First-principles data

We ran HSE06 (relaxed in HSE06) on one added water molecule (whole or as two hydroxyls) in amorphous In-Ga oxide (In:Ga = 2:1) (at a site beside a void where it rests at charge 0 as two hydroxyls, with O bonded to Ga at 2.00 Å, In at 2.18 Å, In at 2.24 Å, and O bonded to In at 2.27 Å, In at 2.27 Å, In at 2.39 Å, Fermi level at the conduction band minimum, against water vapour) (remark: a learned potential made the glass; not checked against measurements, and a related check on crystals missed; without dispersion; one site in one model; the glass itself moved as HSE06 relaxed it) and found that its formation energy at charge 0 is -0.71 eV.
We ran optB88-vdW//rev-vdW-DF2 on the H-transfer step from adsorbed CH3CH2OH to the Ru(0001) surface, CH3CH2OH* → CH2CH2OH* + H* (remark: not checked against measurements) and found that its ΔE_rxn (species adsorbed separately) is -0.11 eV.